First-principles data

Task: estimate the DFT-r2SCAN result for a (10-11)-oriented surface of 4H-BaRuO<sub>3</sub> (BaO<sub>3</sub> termination above Ba).
Answer: WF 3.46 eV

Q: What does DFT-r2SCAN give for a (110)-oriented surface of cubic ScRu<sub>3</sub>C (Pm-3m) (a half layer of Ru termination above ScRuC)?
A: The WF is 4.35 eV.

Task: estimate the DFT-r2SCAN result for the (101) surface of CaLaSn (I4/mmm) (ending in Ca over La).
Answer: WF 2.69 eV

Task: estimate the r2SCAN+rVV10 result for a (100)-oriented surface of monoclinic Ba<sub>3</sub>Pd<sub>2</sub>Sb<sub>4</sub> (C2/m) (Ba termination above Sb).
Answer: WF 2.39 eV

Task: estimate the DFT-r2SCAN result for a (100)-oriented surface of cubic Pt<sub>3</sub>Al (Pm-3m) (PtAl termination above 2 Pt).
Answer: WF 5.00 eV

Q: What does DFT-r2SCAN give for a (001)-oriented surface of tetragonal MnCo<sub>4</sub>Al<sub>5</sub> (P4/mmm) (Mn termination above Al)?
A: The WF is 3.70 eV.

Q: What does DFT-r2SCAN give for a (100)-oriented surface of cubic Li<sub>2</sub>PtSb (F-43m) (LiSb termination above LiPt)?
A: The WF is 3.98 eV.

Task: estimate the DFT-r2SCAN result for a (001)-oriented surface of tetragonal CoIn<sub>3</sub> (P4<sub>2</sub>/mnm) (In termination above CoIn).
Answer: WF 4.37 eV